DFT results

## GeHfO3 in R3m
PBEsol results
elastic Debye temperature: 362.7 K

## Sc3Ru2Al in P4/mmm
rev-vdW-DF2 results
density of states within about 0.2 eV of the Fermi level: 0.521 states/eV per atom